DFT results

Crystal; Space group; System; Theory; Remark; Formation energy per atom [eV/atom]
IrNi2AgAl4; P4/mmm; -; DFT (LDA); -; -0.56
Na2MnNiF6; R-3; -; PBE+U; -; -2.79
HfSnGe2O8; I-4; -; MACE-MPA-0 (machine-learned potential); -; -2.23
Hf3SiO8; P-43m; -; DFT-PBE; -; -3.31
ordered ZrS1.6Se0.4; P-3m1; -; DFT-PBEsol; doubtful: it includes the strain energy of another functional's geometry; -1.57
KLiNb2O6; R3m; R3m ordering, 70% unlike pairs; WC; doubtful: it includes the strain energy of another functional's geometry; -2.39
Pb6Se5Te; P3m1; -; DFT-PBE; -; -0.47
ordered Hf0.5Zr0.5N; Pmmn; -; DFT-PBEsol; -; -1.89
CdSnSTe; P4/mmm; -; DFT-PBE; -; -0.28
Ba2HfZrO6; P4/mmm; -; DFT-r2SCAN; doubtful: it includes the strain energy of another functional's geometry; -3.67
Mn7FeNi8; Fmmm; -; DFT-PBE; -; -0.02
HfSn2S5Se; P3m1; -; PBE+D3(BJ); -; -0.89
AgScSSe; Cc; -; DFT-PBEsol; -; -1.01
Zr2VCN2; P-3m1; -; DFT-PBEsol; doubtful: it includes the strain energy of another functional's geometry; -1.28
Pb2SrInO6; Fm-3m; -; DFT-PBEsol; -; -0.88
In2GaAlSb4; R3m; -; DFT-PBE; -; -0.12
LiNaTa2O6; R3; -; DFT-PBE; -; -2.75
ordered Sc0.8In0.2N; R-3m; -; DFT (LDA); doubtful: it includes the strain energy of another functional's geometry; -1.89
Ag5CuSn2; Pmm2; -; DFT-PBE; doubtful: it includes the strain energy of another functional's geometry; 0.05
HfSi3O8; R3m; -; DFT-PBEsol; -; -2.94
ScGaAl2O6; R3; -; DFT-PBE; -; -2.80
RhCu; P-6m2; -; MACE-MPA-0 (machine-learned potential); -; 0.07
GaAlO3; R3m; -; DFT-PBE; -; -2.35
SnGe3; P3m1; -; SevenNet-l3i5 (machine-learned potential); -; 0.03
PbBiSbTe4; I-4m2; -; PBE+SOC; doubtful: it includes the strain energy of another functional's geometry; -0.09
ordered AlAs0.5Sb0.5; P3m1; -; DFT-r2SCAN; -; -0.39
ordered Ba0.5Sr0.5Au5; P6/mmm; -; DFT (LDA); doubtful: it includes the strain energy of another functional's geometry; -0.44
SrAg2As2; I4/mmm; -; DFT-PBEsol; doubtful: it includes the strain energy of another functional's geometry; -0.45
YScIr4; F-43m; -; optB88-vdW; -; -0.84
Ba2PbSn3O9; P4/mmm; -; DFT-PBE; -; -1.91
InAlPSb; Pmm2; -; PET-MAD-S 1.6 (machine-learned potential); -; -0.32
Ag3VO4 (silver orthovanadate); C2/c; -; DFT (LDA); doubtful: it includes the strain energy of another functional's geometry; -1.22